r2SCAN meta-GGA run on 4H-SiC (P63mc, no. 186), pair made of interstitial C and a B-for-Si substitution (C(i)–B(Si)), 4H polytype, charge -1, Cs symmetry, atom: the defect's B, with 3 C as neighbours finished: highest local vibrational mode (LVM) frequency with only this atom allowed to move = 1012 cm^-1, second-highest vibrational wavenumber from the single-atom partial Hessian (all other atoms frozen) = 832 cm^-1, single-atom vibrational frequency in the softest direction with all other atoms frozen = 576 cm^-1
r2SCAN meta-GGA run on monoclinic HfO2 (P21/c, no. 14), pair made of the H interstitial and a C-for-O substitution (H(i)–C(O)), charge +3, at a 3-fold site of O, C1 symmetry, atom: the defect's H, with 1 C and 2 Hf as neighbours finished: highest local vibrational mode (LVM) frequency with only this atom allowed to move = 3071 cm^-1, second-highest vibrational wavenumber from the single-atom partial Hessian (all other atoms frozen) = 1244 cm^-1, single-atom vibrational frequency in the softest direction with all other atoms frozen = 1095 cm^-1
RPBE at r²SCAN's lattice run on α-quartz SiO2, P-for-O substitution (PO), charge 0, C1 symmetry, atom: the defect's P, with 2 Si as neighbours finished: highest local vibrational mode (LVM) frequency with only this atom allowed to move = 439 cm^-1
PBEsol at r²SCAN's lattice run on diamond cubic Si (Fd-3m, no. 227), substitutional Al impurity (AlSi), charge -1, Td symmetry, atom: the defect's Al, with 4 Si as neighbours finished: Einstein frequency along the stiffest axis (all other atoms fixed, 64-site supercell, single k-point) = 342 cm^-1
r2SCAN meta-GGA run on alpha-Al2O3, pair made of a Zn-for-Al substitution and a C-for-Al substitution (ZnAl–CAl), charge 0, C1 symmetry, atom: the defect's C, with 3 O as neighbours finished: highest local vibrational mode (LVM) frequency with only this atom allowed to move = 1292 cm^-1, second-highest vibrational wavenumber from the single-atom partial Hessian (all other atoms frozen) = 1192 cm^-1, single-atom vibrational frequency in the softest direction with all other atoms frozen = 716 cm^-1
r2SCAN meta-GGA run on beta-Si3N4, pair made of a Mg-for-Si substitution and a C-for-Si substitution (MgSi–CSi), charge 0, C1 symmetry, atom: the defect's C, with 3 N as neighbours (remark: further local modes may be missing) finished: highest local vibrational mode (LVM) frequency with only this atom allowed to move = 1205 cm^-1, second-highest vibrational wavenumber from the single-atom partial Hessian (all other atoms frozen) = 1018 cm^-1, single-atom vibrational frequency in the softest direction with all other atoms frozen = 668 cm^-1